We ran r²SCAN on MnTcO5 (I-4) and found that its enthalpy of formation is -1.6 eV atom⁻¹.
We ran r²SCAN on orthorhombic NaAgCO3 (No. 73) and found that its enthalpy of formation is -1.4 eV atom⁻¹.
We ran r2SCAN+rVV10 on triclinic Nb6SiS14 (No. 1) and found that its enthalpy of formation is -1.1 eV atom⁻¹.
When triclinic GdGaAl22Ge6O48 (No. 1) is calculated with r²SCAN, the enthalpy of formation is -2.9 eV atom⁻¹.
We ran r²SCAN on Ag2FeS3 (Cc) and found that its enthalpy of formation is -0.2 eV atom⁻¹.
When triclinic Ag2MoO5 (No. 2) is calculated with r2SCAN+U, the enthalpy of formation is -1.0 eV atom⁻¹.
When monoclinic SrMgCdP2 (No. 8) is calculated with GGA-PBEsol, the enthalpy of formation is -0.8 eV atom⁻¹.
When cubic Cu4TiTe4 (No. 215) is calculated with r2SCAN+rVV10, the enthalpy of formation is -0.3 eV atom⁻¹.
We ran HSE on Ca4Ga4Al2O12(O2) (Cm) and found that its enthalpy of formation is -2.5 eV atom⁻¹.
Measurements on SrSiO3 (C2/c) find a formation enthalpy of -1633.9 kJ/mol (298 K). We ran r²SCAN on SrSiO3 (P63/mmc) and found that its enthalpy of formation is -3.0 eV atom⁻¹.
We ran r²SCAN on tetragonal Nb2VRe (No. 123) (NM calculation) and found that its enthalpy of formation is -0.2 eV atom⁻¹.
We ran r2SCAN+rVV10 on cubic LiBiSe2 (No. 227) and found that its enthalpy of formation is -0.8 eV atom⁻¹.
When Ga2Nb5N4 (P-6m2) is calculated with r²SCAN, the enthalpy of formation is -1.0 eV atom⁻¹.
We ran rev-vdW-DF2 on CaAl2S4 (R-3m) and found that its enthalpy of formation is -1.4 eV atom⁻¹.
When cubic NiAu3Al8 (No. 221) is calculated with r²SCAN, the enthalpy of formation is -0.5 eV atom⁻¹.
We ran r2SCAN+rVV10 on trigonal Li19Ga8C48 (No. 164) and found that its enthalpy of formation is -0.1 eV atom⁻¹.
When tetragonal KInSe2 (No. 140) is calculated with r²SCAN, the enthalpy of formation is -1.1 eV atom⁻¹.
When monoclinic Cs3CuSi2Te2S4 (No. 15) is calculated with r2SCAN+rVV10, the enthalpy of formation is -0.9 eV atom⁻¹.
We ran r2SCAN+rVV10 on sillenite Bi12BO20 and found that its enthalpy of formation is -1.4 eV atom⁻¹.
Measurements on Na2O (Fm-3m) find a formation enthalpy of -99.4 kcal/mol (anti-fluorite, 298 K). When antifluorite sodium oxide is calculated with r²SCAN, the enthalpy of formation is -1.4 eV atom⁻¹.
When tetragonal RbIr2B2 (No. 139) is calculated with r2SCAN+rVV10, the enthalpy of formation is -0.3 eV atom⁻¹.
When TiP2O7 (P63/m) is calculated with r²SCAN, the enthalpy of formation is -2.7 eV atom⁻¹.
When orthorhombic BiGe4Te5 (No. 71) is calculated with r2SCAN+rVV10, the enthalpy of formation is 0.0 eV atom⁻¹.
When trigonal LiMg3Pt2Ga2 (No. 156) is calculated with r²SCAN, the enthalpy of formation is -0.7 eV atom⁻¹.
When monoclinic K2H6C3(HCO3)2 (No. 15) is calculated with r2SCAN+rVV10, the enthalpy of formation is -1.0 eV atom⁻¹.
We ran r²SCAN on hexagonal Ta4Fe2Al (No. 191) and found that its enthalpy of formation is -0.2 eV atom⁻¹.
When cubic Mn7O8 (No. 225) is calculated with r2SCAN+U, the enthalpy of formation is -2.0 eV atom⁻¹.
We ran r²SCAN on orthorhombic Li4NiSn4O12 (No. 24) and found that its enthalpy of formation is -1.8 eV atom⁻¹.
When GaIr2O6 (P42/mnm) (no spin) is calculated with r²SCAN, the enthalpy of formation is -1.2 eV atom⁻¹.
When rhombohedral TiWN2 (No. 160) is calculated with r²SCAN, the enthalpy of formation is -1.0 eV atom⁻¹.
When trigonal NiIr2O6 (No. 150) is calculated with r²SCAN, the enthalpy of formation is -0.9 eV atom⁻¹.
We ran r²SCAN on tetragonal CaNi4B4 (No. 86) and found that its enthalpy of formation is -0.3 eV atom⁻¹.